Simulation summary

Within r2SCAN, La₄Mg₅ (I4/mmm) is found to have a nearest neighbours (Mg–Mg) of 3.15 Å and a nearest neighbours (La–Mg) of 3.31 Å. ZrRhAu (I4mm) was studied in r2SCAN, where its nearest neighbours (Zr–Rh) equals 2.76 Å and its nearest neighbours (Rh–Au) equals 2.86 Å. Within r2SCAN, LiZrO(PO₄) (C2/c) is found to have a nearest neighbours (P–O) of 1.53 Å, a nearest neighbours (Li–O) of 1.85 Å and a nearest neighbours (Zr–O) of 2.02 Å. Np2O2IBr (P4mm) was studied in r²SCAN+rVV10, where its nearest neighbours (Np–O) equals 2.34 Å, its nearest neighbours (Np–Br) equals 3.21 Å and its nearest neighbours (Np–I) equals 3.38 Å. Within r2SCAN, InSiP₃ (Pnma) is found to have a nearest neighbours (P–P) of 2.17 Å, a nearest neighbours (Si–P) of 2.24 Å and a nearest neighbours (In–P) of 2.63 Å. TlMnCrS3 (P21/m) was studied in r2SCAN, where its nearest neighbours (Mn–S) equals 2.30 Å, its nearest neighbours (Cr–S) equals 2.36 Å and its nearest neighbours (Tl–S) equals 3.10 Å. Within r2SCAN, Tl3B3Se10 (P-1) is found to have a nearest neighbours (B–Se) of 2.04 Å and a nearest neighbours (Tl–Se) of 3.23 Å. YPd₂Al (P6₃/mmc) was studied in r2SCAN, where its nearest neighbours (Pd–Al) equals 2.61 Å and its nearest neighbours (Y–Pd) equals 2.96 Å. Within r²SCAN+rVV10, KBiHgSe3 (P21/m) is found to have a nearest neighbours (Hg–Se) of 2.65 Å, a nearest neighbours (Bi–Se) of 2.74 Å and a nearest neighbours (K–Se) of 3.32 Å. V₃P₆O₂₀ (C222₁) was studied in r²SCAN+U, where its nearest neighbours (P–O) equals 1.48 Å and its nearest neighbours (V–O) equals 1.88 Å. Within r2SCAN, ScAu2Al2 (P4/nmm) is found to have a nearest neighbours (Au–Al) of 2.41 Å and a nearest neighbours (Sc–Au) of 3.19 Å. MgVB₄ (P6/mmm) was studied in r2SCAN, where its nearest neighbours (B–B) equals 1.73 Å, its nearest neighbours (V–B) equals 2.32 Å and its nearest neighbours (Mg–B) equals 2.51 Å.